DFT results

an IrAl(110)/Pca2_1-Hf0.5Zr0.5O2(001)/IrAl(110) heterostructure under short-circuit boundary conditions (8 cation planes thick, ordered alloy, CsCl-type IrAl strained to fit the film, abrupt single-domain model, polarization counted from cubic fluorite, at the interface that the polarization points toward) was studied in r2SCAN+rVV10 (remark: not checked against measurements), where its areal number density of film Zr to electrode Ir contacts equals 7.6 per nm², its shortest contact distance between film Zr and electrode Ir atoms equals 2.76 Å, its mean interfacial bond length between film Zr and electrode Ir equals 3.16 Å, its areal number density of film Hf to electrode Ir contacts equals 5.0 per nm², its shortest contact distance between film Hf and electrode Ir atoms equals 2.84 Å and its mean interfacial bond length between film Hf and electrode Ir equals 2.99 Å. Within r2SCAN+rVV10, a zero-bias junction of FE ZrO2(001) (Pca2_1) with O-terminated IrO2(100) on both sides (8 cation planes thick, rutile IrO2 strained to fit the film, single domain, polarization counted from cubic fluorite, polarity named as it started, at the interface that the polarization points toward) (remark: not checked against measurements; the film didn't stay uniform, so its phase and any polarization are only the starting ones; an electrode reconstructed; an interface reacted; the film reconstructed here) is found to have an areal number density of film Zr to electrode Ir contacts of 15.0 per nm², a shortest contact distance between film Zr and electrode Ir atoms of 2.77 Å and a mean interfacial bond length between film Zr and electrode Ir of 3.37 Å.